Simulation summary

HSE06 hybrid DFT run on orthorhombic Mg12O11(O2) (No. 67) finished: calculated minimum direct energy gap = 4.69 eV